wurtzite ZnO (space group P63mc), F on O's site next to Li on Zn's site, in its lowest form at each charge
functional: HSE06
remark: not checked against measurements
P_min (q = 0), lowest principal value of the elastic dipole tensor P_ij (P > 0 for expansion): -0.1 eV
median of the three elastic dipole tensor eigenvalues for the defect with charge 0 (positive when the crystal tends to expand): 0.3 eV
elastic dipole tensor, max. principal value (q = 0, > 0 for expansion): 0.9 eV

fluorine-passivated α-Al₂O₃(0001) with 10.2 fluorine atoms per nm², reaction Al(NMe2)2* + F* → Al vacancy + AlF(NMe2)2(g) at a top Al atom (originally bonded to 3 F and 3 O), in a rebuilt form of the surface, 1.37 nm² cell
functional: rev-vdW-DF2//r2SCAN+rVV10
remark: not checked against measurements; the starting site has a lower form; the surface has many rebuilt forms, and lower ones may exist
etch product desorption energy: 5.41 eV

3R-MoS₂, interstitial W atom
functional: r2SCAN+rVV10 with HSE06 band edges
remark: a lower state may be missing; spin-orbit coupling matters here, and is left out; less sure for a partly filled d or f shell
ε(+1/+2) − E_v: 0.57 eV
E_c − ε(+1/+2): 0.85 eV
ε(0/+1) − E_v: 0.99 eV
E_c − ε(0/+1): 0.44 eV

O₂_ads on ruthenium (101̄1)
functional: detailed balance with unit sticking on rev-vdW-DF2
remark: this method missed its lab check on binding energies; some starts fell apart, so it may be short-lived
desorption rate constant at 200 °C, log10(k/s⁻¹): -9.1
desorption rate constant at 300 °C, log10(k/s⁻¹): -4.7
desorption rate constant at 400 °C, log10(k/s⁻¹): -1.7

cleavage of the Sc–O bond by HF in water for the Sc(OH)F(H₂O)-OSc(OH)₂(H₂O) cluster model of Sc₂O₃, 3 further explicit waters, etchant at 1 mol/L, a path on which the metal first binds the new group
functional: PBE0-D3(BJ)/SMD//B3LYP-D4
remark: this method missed its lab check; the metal has fewer neighbors than in many solids, so may react far more easily than its film; the metal may hold too few waters; ωB97M-V's barriers on metals are below measured ones; forms with a further bridge, which can be much lower, were left out
Gibbs free energy barrier at 25 °C (largest rise from the reactants or any preceding minimum): 45.6 kJ mol⁻¹
lg(k/s⁻¹) per bond from Eyring theory at 25 °C and c(etchant) = 1 mol/L: 4.8

bare (110) face of molybdenum, MoO2Cl2 adsorbed on a full inhibitor layer of trimethylamine (bound by NMe3 → C3H8N* + ½ H2; 3.3 per nm²), less one molecule per cell,, 1.54 nm² cell
functional: transition-state theory on optB88-vdW//r2SCAN+rVV10
remark: not checked against measurements; a better pose may have been missed; its electronic state is in doubt; with estimated vibrations
Arrhenius activation energy of molecular desorption at 400 °C: 4.05 eV
log10 of the rate coefficient for molecular desorption in s⁻¹ at 250 °C: -20.9
log10 of the rate coefficient for molecular desorption in s⁻¹ at 400 °C: -12.2
log10 of the rate coefficient for molecular desorption in s⁻¹ at 550 °C: -6.7

w-GaN:Gd with Gd at 8.33% of cation sites, (0001) film at -1% biaxial strain, one quasi-random Ga44Gd4N48 cell, lowest unconstrained path found for polarization reversal in 48 formula units
functional: HSE06 on r2SCAN+rVV10 geometries
remark: not checked against measurements
energy barrier to polarisation reversal, ΔE_b: 93.1 meV per formula unit

N vacancy near the interface of Si₃N₄ on the polar faces of Al₀.₂₅Ga₀.₇₅N, 1.4 Å into the Al0.25Ga0.75N from interface 1, the metal face, (0001), of Al0.25Ga0.75N against Si3N4, total charge +1, reaction: the N vacancy + H2 → 2 H on its cations
functional: HISS
remark: one path at one site in one model; the start is hardly a minimum; not checked against measurements
activation barrier in the forward direction: 0.00 eV
reaction energy, ΔE: -2.11 eV

Si, complex formed by Ge on a lattice site and Ge on a lattice site, charge 0, atom: Si with 3 Si at 2.35 Å and 1 Ge at 2.39 Å, 2.4 Å from the defect
functional: r2SCAN ΔSCF
remark: such values missed their lab check; one k-point can split like atoms by about 0.3 eV; the frozen core may make Si's shifts 10 to 20% too large
Si 2p core-electron binding energy shift (ΔCEBE) relative to the pristine lattice: 0.01 eV
initial-state component of the silicon 2p XPS chemical shift, referenced to the defect-free host: 0.04 eV
final-state contribution to the Si 2p core-level shift relative to the perfect crystal: -0.03 eV

MgAlSi (space group Pnma)
functional: r2SCAN
remark: not checked against measurements
S_F, summed over both spins: 20.7 Å⁻²
⟨v_F⟩: 9.86 ×10⁵ m/s
Fermi-level DOS per atom: 0.250 states/(eV atom)

an adlayer of Me-amd on Co(0001), 1.33 nm² cell, Me-amd: N,N'-dimethylacetamidinate
functional: rev-vdW-DF2
remark: a forced packing, past saturation
Φ at 4.5 adsorbates per nm²: 2.29 eV
average QTAIM (Bader) charge per adsorbate at 4.5 nm⁻²: -0.57 e

w-AlN:In with In at 8.33% of cation sites, (0001) film at -2% biaxial strain, one quasi-random Al44In4N48 cell, lowest unconstrained path found for polarization reversal in 48 formula units
functional: HSE06 on r2SCAN+rVV10 geometries
calculated bandgap (at the transition state): 4.38 eV